Computed values

| Formula | Space group | System | Theory | Remark | Result |
|---|---|---|---|---|---|
| MgPd3 | Pmmn | - | MGGAC | - | density of electronic states g(E) within roughly 0.4 eV on either side of the Fermi level 0.699 states/eV per atom |
| SnTe2 | P63mc | - | GGA-PBEsol | - | formation energy -0.1 eV atom⁻¹ |
| BaIrS2 | Cmcm | - | r²SCAN | - | volume per atom 25 Å³ per atom |
| ScGa2 | P6/mmm | - | DFT-LDA | - | density of electronic states g(E) within roughly 0.4 eV on either side of the Fermi level 0.414 states/eV per atom |
| Ag5Pd5Sn2 | Pmmm | SL with (m, n) = (1, 1) | rMS-RPBEl | doubtful: it includes the strain energy of another functional's geometry | formation energy -0.2 eV atom⁻¹ |
| TiNbMoRu4Ag | P4/mmm | SL with (m, n) = (1, 1) | PET-MAD-S 1.6 (machine-learned potential) | - | Voigt–Reuss–Hill shear modulus 88.66 GPa; Hill Young's modulus E_H 231.9 GPa; elastic constant C11 341.1 GPa; elastic constant C12 143.0 GPa; elastic constant C13 137.6 GPa; elastic constant C33 297.8 GPa |
| Rh6CoNi | P4/mmm | 1 + 1 superlattice | GGA-PBEsol | doubtful | density of electronic states g(E) within roughly 0.4 eV on either side of the Fermi level 1.478 states/eV per atom |
| Hf2V4AsP | Amm2 | SL with (m, n) = (1, 1) | r²SCAN | - | volume per atom 15 Å³ per atom |